Calculated properties

Calculations on a hydroxyl's O at an O vacancy holding two H (charge +2) in amorphous In-Ga-Zn-O (In:Ga:Zn = 3:2:1) with LAK ΔSCF on r²SCAN geometries (remark: a learned potential made the glass) yield a scatter (1σ) of the core-level O 1s binding-energy shift (over 8 sites) of 0.35 eV.
With r²SCAN-D4//ωB97X-D3(BJ), we obtain for the reactant complex of the gas-phase oxidative addition IrCp + CH3CH2I → Ir(C2H5)CpI (triplet) (remark: not checked against measurements; strong spin-orbit coupling is left out) an enthalpy at 298 K relative to the separated reactants of -155.6 kJ/mol.